Calculated properties

Within PBEsol, Pb replacing In (PbIn) in InO6Sc3 [R3, #146] (1 in 4) is found to have a net spin moment of the cell of 1 μB and a largest spin moment on one atom of 0.235 μB.